amorphous SiO₂ film surface with an areal OH density of 4.1/nm², reaction [C5H12O2Si]H* + RuO4 → [C5H12O2Si]ORuO2(OH)* at a full inhibitor layer of trimethoxy(propyl)silane (bound by Si(nPr)(OMe)3 + H* → SiC5H13O2* + CH4O; 2.8 per nm²), 1.45 nm² surface unit cell
functional: r2SCAN+rVV10
remark: not checked against measurements; an unconfirmed saddle; one patch of a glass that a learned potential made; the slab has a lower form
transition-state energy (relative to the separated reactants): 0.47 eV
activation barrier (from the adsorbed state): 0.85 eV